gaseous Ge(CF3), name: (trifluoromethyl)germanium / binary-encounter-Bethe (BEB) theory on Hartree-Fock orbitals with an ωB97M-V threshold (remark: not checked against measurements) / peak total electron-impact ionization cross section: 7.45 Å² / electron energy at the peak of the ionization cross section: 92 eV
gaseous InHFCl, name: chlorofluorohydridoindium / binary-encounter-Bethe (BEB) theory on Hartree-Fock orbitals with an ωB97M-V threshold (remark: not checked against measurements) / peak total electron-impact ionization cross section: 7.87 Å² / electron energy at the peak of the ionization cross section: 86 eV